We ran DFT (r2SCAN) on UPd2Si2 (103) (space group I4/mmm) and found that its γ_surf is 1.4 J/m2. We ran DFT (r2SCAN) on Mn4Fe3Al2 (01-3) (space group P-1) and found that its γ_surf is 1.9 J/m2. When a single ruthenium impurity atom in Zr7N8 (space group P-1) is calculated with DFT (r2SCAN), the E_sol(Ru) is 1.61 eV, the solution enthalpy ΔH_sol of Ru at the solid solubility limit is 1.67 eV and the misfit volume of Ru is -4.5 Å3. We ran TASK on Zn2Sc2O5 (space group R3m) and found that its theoretical bandgap is 3.8 eV.